DFT results

We ran DD-PBE0 on HSE06 geometries on the Li(Al)–Zn(Al) pair in aluminum nitride (charge 0, spin 3/2, about Cs symmetry, nucleus: Al with 4 N at 1.86 to 1.89 Å, 3.82 Å from the atom with the most spin, mean of 2 alike) and found that its ²⁷Al nuclear quadrupole coupling constant (NQCC) is 2.31 MHz and its atomic spin population (Voronoi partitioning) is -0.001 electrons.
We ran PBEsol on HSE06 geometries on the Ge(Al)–Zn(Al) pair in corundum (alumina) (charge +1, spin 1/2, about C1 symmetry, nucleus: Al with 6 O at 1.85 to 1.95 Å, 1.86 Å from the atom with the most spin) and found that its ²⁷Al nuclear quadrupole coupling constant (NQCC) is -1.78 MHz and its atomic spin population (Voronoi partitioning) is -0.001 electrons.